DFT results

| formula | symmetry | case | functional | nearest-neighbour Bi–F distance, charge state -3 [angstrom] | distance of the Bi atom from the lattice site, charge -3 [angstrom] | nearest-neighbour Bi–Mg distance, charge state -4 [angstrom] | distance of the Bi atom from the lattice site, charge -4 [angstrom] | nearest-neighbour Bi–Mg distance, charge state -5 [angstrom] | distance of the Bi atom from the lattice site, charge -5 [angstrom] |
|---|---|---|---|---|---|---|---|---|---|
| rutile MgF2 | P4_2/mnm | bismuth dopant on a magnesium site (Bi_Mg) | DD-RSH-CAM | 2.32 | 1.06 | 2.72 | 1.12 | 2.79 | 1.73 |